Calculated properties

Within r2SCAN shifted to the HSE06 gap, KGeH₂F₈ in P-1 is found to have a static refractive index n(0) of 1.46, a high-frequency dielectric constant ε∞ of 2.14, a 589 nm refractive index of 1.53, a long-wavelength refractive-index anisotropy of 0.268, a birefringence at 589 nm of 0.375 and an Abbe coefficient of 6.2.
Na3Tb2ScTe6 in C2/m was studied in r2SCAN+rVV10, where its hole effective mass along a equals 0.34 m0, its hole effective mass along b equals 0.35 m0 and its out-of-plane hole effective mass (⊥ ab) equals 2.5 m0.